| Crystal | Space group | Case | Theory | Remark | Result |
|---|---|---|---|---|---|
| SrSc2O4 | Cmcm | Pb substituting for Sc, 1 in 12 | AM05 | doubtful: the moment doesn't fit the electron count, so bands are partly filled on this k-mesh | theoretical widest gap in the density of states around E_F 1.307 eV; theoretical gap between the highest occupied and lowest unoccupied levels 0.000 eV |
| NiZnGeO4 | #63 | sulfur on the oxygen site (2-fold site), 1 in 16 | r2SCAN+rVV10 | not the ground state | net magnetic moment of the simulation cell (spin only) 8 μ_B; largest single-site spin moment (m_max) 1.704 μ_B |
| WMoIrAg | #51 | - | HSE | doubtful: it includes the strain energy of another functional's geometry | heat of formation 0.21 eV atom⁻¹ |
| NiAlP | - | (110) film, about 12 Å thick (on the ordered crystal's own axes), with Ga for the outermost Al | HSE | - | theoretical VBM–CBM gap 0.00 eV |
| lacunar spinel V4GaSe8 | F-43m | (001) surface, 15.1 Å film | r²SCAN | - | work function φ 5.00 eV |
| MgCd4Zn3S8 | Cm | Cu substituting for Cd (site 3 of 4), 12.5% Cu | GGA-PBEsol | doubtful: the moment doesn't fit the electron count, so bands are partly filled on this k-mesh | net magnetic moment of the simulation cell (spin only) 0.556 μ_B; largest single-site spin moment (m_max) 0.192 μ_B |
| CuFeSe2 | #111 | platinum on the copper site (6-fold site), 1 in 8 | GGA-PBEsol | - | N(E) within ~0.4 eV of E_F 0.459 states/eV per atom; net magnetic moment of the simulation cell (spin only) 0.000 μ_B; largest single-site spin moment (m_max) 2.768 μ_B |
| VSn2TaTe5Se3 | #6 | - | r2SCAN+D3(BJ) | - | N(E) within ~0.4 eV of E_F 0.445 states/eV per atom |
| CaAg2SnS4 | #121 | neutral calcium self-interstitial, 32-atom cell, from the pure elements | GGA-PBEsol | - | energy of formation -2.18 eV |
| CoIn2 | Fddd | (010) surface, 4.7 Å film | GGA-PBEsol | - | work function φ 4.26 eV |
| RhNi3Al4 | P4/mmm | - | HSEsol | - | N(E) within ~0.4 eV of E_F 0.281 states/eV per atom |
| Ge2Si5C | #8 | - | r²SCAN | - | heat of formation 0.29 eV atom⁻¹ |